Computed values

transition-state theory on ωB97M-V//r2SCAN+rVV10 (no better than guessing on published processes) predicts that the initial uptake of bis(2,4-dimethylpentadienyl)ruthenium with no inhibitor on amorphous Si3N4 with 4.3 NH2 and 4.3 NH per nm² versus amorphous SiO2 with 4.1 OH per nm² (precursor at 10 Pa) (remark: r2SCAN+rVV10 missed its lab check on sticking probabilities; first steps on ideal surfaces, not a film's selectivity; one patch of a glass that a learned potential made; the limits are for a further step that takes 1 s or no time; the slab has a lower form; this approach missed its lab check on selectivity; uptake on SiO2 is rough) has a lower limit of the base-10 logarithm of the rate of uptake on Si<sub>3</sub>N<sub>4</sub> relative to that on SiO<sub>2</sub> at 150 °C of -13.3 and an upper-bound log10 uptake-rate ratio Si<sub>3</sub>N<sub>4</sub>/SiO<sub>2</sub> at 150 °C of -4.3.